DFT results

## FeVO3 in R3c, -3% biaxial strain in the (0001) plane
SevenNet-l3i5 (machine-learned potential) results
energy relative to the unstrained cell: -8.527 meV/atom
mean in-plane stress, positive in tension: -3.985 GPa

## Ga6Al2TeSe7 in P3m1, (10-10) biaxial strain, ε = +0.5%
SevenNet-l3i5+D3(BJ) (machine-learned potential) results
energy relative to the unstrained cell: 0.197 meV/atom
mean in-plane stress, positive in tension: 0.242 GPa

## Sc4In3N7 in C2/m, -2% uniaxial strain along [010]
SevenNet-l3i5 (machine-learned potential) results
energy relative to the unstrained cell: 4.124 meV/atom
uniaxial stress, positive in tension: -5.555 GPa

## Zn2GeSiN4 in Pc, +3% biaxial strain in the (010) plane, other dimensions held
PET-MAD-S 1.6 (machine-learned potential) results
energy relative to the unstrained cell: 26.36 meV/atom
mean in-plane stress, positive in tension: 12.29 GPa

## thortveitite-type In2Si2O7, (100) biaxial strain, ε = +1.5%
PBE+D3(BJ) results
energy relative to the unstrained cell: 3.421 meV/atom
mean in-plane stress, positive in tension: 2.929 GPa

## In5GaSb6 in Pm, +1.2% uniaxial strain along [010]
PBEsol results
remark: doubtful
energy relative to the unstrained cell: 0.783 meV/atom

## Ta3AlC2 in P63/mmc, -1% biaxial strain in the (0001) plane
PET-OMAD-S (machine-learned potential) results
energy relative to the unstrained cell: 2.953 meV/atom
mean in-plane stress, positive in tension: -3.755 GPa

## wurtzite CdO, (11-20) biaxial strain, ε = +2%
PBEsol results
energy relative to the unstrained cell: 3.068 meV/atom
mean in-plane stress, positive in tension: 1.700 GPa

## CaCu5-type YCu5, (0001) biaxial strain, ε = -1%
r2SCAN results
energy relative to the unstrained cell: 2.290 meV/atom
mean in-plane stress, positive in tension: -2.045 GPa

## TaNbCN in P-6m2, (0001) biaxial strain, ε∥ = +2%, ε⊥ = 0
PET-MAD-S 1.6 (machine-learned potential) results
energy relative to the unstrained cell: 16.21 meV/atom
mean in-plane stress, positive in tension: 11.31 GPa

## rutile SnO2, +1.6% uniaxial strain parallel to [001]
rigid-ion Morse (force field) results
energy relative to the unstrained cell: 3.252 meV/atom
uniaxial stress, positive in tension: 5.423 GPa

## C-type Y2O3, (001) biaxial strain, ε = -0.5%
PET-OMat-S+D3(BJ) (machine-learned potential) results
energy relative to the unstrained cell: 0.503 meV/atom
mean in-plane stress, positive in tension: -1.093 GPa